DFT results

Calculations on TiTa2W2Mo4 (C2/m, #12) with r²SCAN yield an optical dielectric constant (real part, 633 nm) of -1.0 and an imaginary part of the dielectric function at 633 nm of 26.
Calculations on Y3Ir7Si4 (C2/m, #12) with r²SCAN yield an optical dielectric constant (real part, 633 nm) of 1.8 and an imaginary part of the dielectric function at 633 nm of 21.
Calculations on TaCoIrCu (F-43m, #216) with r²SCAN yield an optical dielectric constant (real part, 633 nm) of 6.4 and an imaginary part of the dielectric function at 633 nm of 22.
Calculations on La7In3 (Immm, #71) with r²SCAN yield an optical dielectric constant (real part, 633 nm) of -6.5 and an imaginary part of the dielectric function at 633 nm of 26.